Simulation summary

Sr2N2Cl (space group C2/c, no. 15), cell parameters taken from Ba2N2Cl by r²SCAN (remark: without LO-TO splitting) => top zone-centre optical mode 1210 cm^-1
TaNb6Ag (space group Pm-3, no. 200) by r²SCAN (remark: doubtful: the average over energy may be far from the value at the Fermi level itself, and can even change the other way) => density of states within about 0.2 eV of the Fermi energy 1.308 states/eV per atom
CrRh (space group Pmma, no. 51) by r²SCAN => maximum first-shell Cr–neighbour separation r_max 2.732 Å
SnVS3Se (space group P3m1, no. 156) by rVV10 (remark: without LO-TO splitting) => top zone-centre optical mode 326 cm^-1
AcSCl (space group F-43m, no. 216) by PBEsol => calculated direct gap E_g,dir 3.716 eV
VMoTaO6 (space group P42nm, no. 102) by AM05 (remark: not the ground state) => total magnetic moment per atom 0.44 μB/atom
Ge2SnS2Te (space group Cm, no. 8) by PBEsol => Γ-point frequency of the computational cell's topmost phonon branch 241.3 cm^-1
Pt5Au (space group P4/mmm, no. 123), biaxially strained by +2.4% in the (001) plane by PBEsol (remark: doubtful) => elastic strain energy 8.242 meV atom⁻¹
BaCa3Pd (space group Pm-3m, no. 221) by SCAN+rVV10 => cell volume per atom 38.5 Å³/atom
Pt3Pd3Ag3In2Ga (space group Cmm2, no. 35) by PET-MAD-S 1.6 (machine-learned potential) => polycrystalline shear wave velocity 1.830 km/s, θ_D^el 241.2 K
Na3PS4 (space group Pmn21), on the lattice of Ag3PS4 by MACE-MPA-0 (machine-learned potential) => lowest q = 0 optical phonon frequency ν_opt (minus sign if imaginary) 52.45 cm^-1
SnVAsO6 (space group P312, no. 149) by PBEsol (remark: not the ground state) => enthalpy of formation -1.69 eV/atom
Ga2Al2As3Sb (space group Fmm2) by LDA => electron band mass 0.13 m_0
Na3Li3H4At2 (space group C222) by HISS (remark: doubtful: it includes the strain energy of another functional's geometry) => formation energy referenced to the I4/mmm phases of Na3H2At and Li3H2At 1.034 meV atom⁻¹
CrNi5 (space group Cmmm, no. 65), cell parameters taken from WNi5 by HSE06 (remark: doubtful: the cell isn't fully relaxed) => density of states within about 0.2 eV of the Fermi energy 0.349 states/eV per atom, spin polarisation of the electronic states near the Fermi level -37.25 %, largest on-site spin moment 3.225 Bohr magnetons
FeCoNi3 (space group Cm, no. 8) by LDA => total magnetic moment per atom 1.21 μB/atom
CoNiZn2 (space group P4/mmm, no. 123) by r²SCAN => density of states within about 0.2 eV of the Fermi energy 0.319 states/eV per atom, ⟨v_F⟩ 5.848 10⁵ m/s, spin polarisation of the electronic states near the Fermi level -9.14 %, largest on-site spin moment 1.647 Bohr magnetons
AuCOBr (space group Pmmn, no. 59) by r2SCAN+D3(BJ) => cell volume per atom 24.5 Å³/atom
Pt5Pb (space group Cmmm), on the lattice of Pt5Ga by r²SCAN => density of states within about 0.2 eV of the Fermi energy 0.799 states/eV per atom
Ag3Co (space group I4/mmm, no. 139) by HSE06 (remark: not the ground state) => calculated bandgap energy 0.00 eV
AgInSn2 (space group P4/mmm, no. 123), shear strain of +4.5% between the [100] and [001] directions by TM => density of states within about 0.2 eV of the Fermi energy 0.390 states/eV per atom, ⟨v_F⟩ 9.528 10⁵ m/s, shear stress component 0.583 GPa
ScO2 (space group P-1, no. 2), uniaxial strain ∥ [001]: +3% by r2SCAN+D3(BJ) => density of states within about 0.2 eV of the Fermi energy 0.303 states/eV per atom, elastic strain energy 4.172 meV atom⁻¹, uniaxial tensile stress (negative in compression) 4.121 GPa
Mg2CdZnS4 (space group I-42m, no. 121) by PET-OMAD-S (machine-learned potential) => enthalpy of formation -1.07 eV/atom
CrIr5 (space group P-62m) by PBEsol => cell volume per atom 13.6 Å³/atom